Calculated properties

## MgTc2B2 (P4/mbm)
r²SCAN results
V/N: 10.6 A^3/atom

## ordered AuCd0.75Zn0.25 (Pmma)
r²SCAN results
V/N: 18.0 A^3/atom

## Cu3GaS4 (P-43m)
r²SCAN results
shear modulus: 28 GPa
tensile modulus: 76 GPa

## Fe2O3 (C2/m)
r2SCAN+U results
maximum atomic magnetic moment μ_max: 3.91 Bohr magnetons
saturation magnetization: 0.00 T
energy of the lowest non-ferromagnetic order relative to the ferromagnetic state: -255 meV per magnetic atom
measured: Fe2O3 (α, corundum, R-3c): ordered moment = 5 μB (for Fe); Fe2O3 (γ (maghemite)): saturation magnetisation = 0.524 T